{"formula": "amorphous InGaZnO4 of low density (5.53 g/cm³)", "case": "O atom (bonded to 1 In, 1 Ga and 2 Zn; 2.59 Å from the defect) at an O vacancy holding two H (charge 0; as two H on metals; the missing O was bonded to 2 In and 1 Zn; nearest metals In at 2.0 Å, Zn at 2.1 Å, In at 2.1 Å, Zn at 3.6 Å and Zn at 3.6 Å)", "xc": "HSE06 on r²SCAN geometries", "remark": "such values missed their lab check; a learned potential made the glass; the sign means little, as η is near 1", "¹⁷O quadrupole coupling C_Q (eQV_zz/h) [MHz]": -2.78}